Computed values

attack of HF2⁻, accompanied by NH4⁺, that cleaves the Ge–Si bond of Ge(SiH3)(OH)2-SiH3 (a molecular model of SiGe) in water, 3 further explicit waters, etchant at 1 mol/L, its parts already together, associative path by PBE0-D3(BJ)/SMD//B3LYP-D4 (remark: this method missed its lab check) => product-complex free energy at 25 °C, referenced to the free reactants -2.2 kJ mol⁻¹
the aqueous cleavage of the Ge-O bond of Ge(OH)2F-OGe(OH)3 (a cluster model of GeO2) by HCl, 3 further explicit waters, etchant at 1 mol/L, its parts already together, associative path by ωB97M-V/SMD//B3LYP-D4 (remark: this method missed its lab check) => product-complex free energy at 25 °C, referenced to the free reactants 1.4 kJ mol⁻¹
aqueous-phase reaction of OH⁻ and N(CH3)4⁺ with the silicon cluster model Si(SiH3)2(OH)-SiH3 that breaks the Si–Si bond, 3 further explicit waters, etchant at 1 mol/L, its parts already together, associative path by r2SCAN-D4/SMD//B3LYP-D4 (remark: this method missed its lab check) => product-complex free energy at 25 °C, referenced to the free reactants -93.5 kJ mol⁻¹
aqueous Si(NH2)3-NHSi(CH3)3 + F⁻ reaction (Si–N cleavage, SiCN cluster model), 3 further explicit waters, etchant at 1 mol/L, associative path by ωB97M-V/C-PCM//B3LYP-D4 (remark: this method missed its lab check) => product-complex free energy at 25 °C, referenced to the free reactants 22.6 kJ mol⁻¹